Crystal; Case; Functional; Remark; Surface excess energy per unit area relative to the parent crystal, averaged over both sides [J/m²]; E_rel (reference: bulk monoclinic P21/c) [meV per cation]; Absolute value of the vacuum-level discontinuity across the film [eV]
t-HfO2 (101) slab in vacuum (P42/nmc, 2 cation layers); indexed to lattice parameters 3.6, 3.6 and 5.2 Å, clean slab with relaxed in-plane lattice vectors, areas of the bulk-truncated slab; r2SCAN on r2SCAN+rVV10 geometries; "not checked against measurements; the film left that phase as it relaxed, and what it became depends on the search"; 0.880; 761.3; 0.00